DFT results

Calculations on Zn3Al3Si2TaO14 (space group P321) with r²SCAN yield a mean electron effective mass of 0.47 m_e. Calculations on C5H3IN2O2 (space group P1) (at 4 GPa) with rVV10 (remark: doubtful) yield a mean electron effective mass of 2.21 m_e. Calculations on LaGaB2O6 (space group R-3) (on the lattice of YGaB2O6) with PBEsol yield a mean electron effective mass of 1.30 m_e. Calculations on monoclinic PbMgSn₂SeS₃ (space group Cm) with PBEsol (remark: doubtful: the gap is so narrow that the bands may be inverted) yield a mean electron effective mass of 0.28 m_e.